Calculated properties

## silicon, C_i–Sn_Si, charge -1, spin 1/2, about Cs symmetry, nucleus: Si with 1 C at 1.79 Å and 3 Si at 2.32 to 2.41 Å, 3.1 Å from the atom with the most spin
DD-PBE0 on HSE06 geometries results
remark: probably depends on the cell's size; the isotropic part lacks core polarization
isotropic ²⁹Si hyperfine coupling a: -52.5 MHz
axial ²⁹Si hyperfine coupling b (A∥ = a + 2b): -0.60 MHz

## 4H-silicon carbide, O_i–O_C, 4H polytype, charge +1, spin 1/2, on the hexagonal site of C, about Cs symmetry, nucleus: Si with 4 C at 1.86 to 1.89 Å, 2.97 Å from the atom with the most spin, mean of 2 alike
HSE06 results
remark: this charge is never the stable one; the isotropic part lacks core polarization
isotropic ²⁹Si hyperfine coupling a: -26.9 MHz
axial ²⁹Si hyperfine coupling b (A∥ = a + 2b): -1.41 MHz

## β-Si3N4 (P63/m), vacancy of N, charge -2, spin 1/2, on the N site with 3 Si at a mean 1.74 Å, about Cs symmetry, nucleus: Si with 4 N at 1.71 to 1.75 Å, 5.19 Å from the atom with the most spin, mean of 2 alike
HSE06 results
remark: the isotropic part lacks core polarization
isotropic ²⁹Si hyperfine coupling a: -56.0 MHz
axial ²⁹Si hyperfine coupling b (A∥ = a + 2b): -2.60 MHz